DFT results

r2SCAN+SOC gives RuTiCN in No. 38 an E_f of -0.36 eV per atom.
DFT (LDA) predicts that Pb2Cd2S3Te in No. 6 (remark: doubtful: it includes the strain energy of another functional's geometry) has an E_f of -0.43 eV per atom.
DFT-PBEsol gives Rb2K2SrCa3Sb4 in No. 42 an E_f of -0.79 eV per atom.
GAM predicts that In3Ga2P2Sb3 in No. 160 has an E_f of 0.02 eV per atom.